## Ca3LaP3 (#198)
DFT (r2SCAN) results
VB1–VB2 splitting: 0.00 eV

## NH3 (#198)
r²SCAN+rVV10 results
VB1–VB2 splitting: 0.14 eV

## MgP2 (#33)
DFT (r2SCAN) results
VB1–VB2 splitting: 0.15 eV

## Sr2LuPaO6 (P21/c)
DFT (r2SCAN) results
VB1–VB2 splitting: 0.00 eV

## Rb2Pb(OH)6 (R-3)
DFT (r2SCAN) results
VB1–VB2 splitting: 0.00 eV

## K2AgLaBr6 (P21/c)
r²SCAN+rVV10 results
VB1–VB2 splitting: 0.00 eV

## CaSbAsO6 (P-31c)
DFT (r2SCAN) results
VB1–VB2 splitting: 0.00 eV

## Ac2PH2I (P-3m1)
DFT (r2SCAN) results
VB1–VB2 splitting: 0.40 eV